{"compound": "BaAu2VSe4", "space_group": "I222", "system": "(001) surface plane, thickness t = 8.3 Å", "method": "SevenNet-l3i5 (machine-learned potential)", "E_surf [J m⁻²]": 0.1}
{"compound": "Ir3Ni", "space_group": "Pmmm", "system": "(110) surface plane, thickness t = 6.5 Å", "method": "r2SCAN", "E_surf [J m⁻²]": 2.4}
{"compound": "LaCoGeN", "space_group": "P4/nmm", "system": "(100) surface plane, thickness t = 9.6 Å", "method": "r2SCAN+rVV10", "E_surf [J m⁻²]": 1.8}
{"compound": "SrMgAg2Zn2", "space_group": "P-3m1", "system": "(11-20) surface, 4.5 Å film", "method": "MACE-MPA-0 (machine-learned potential)", "E_surf [J m⁻²]": 0.7}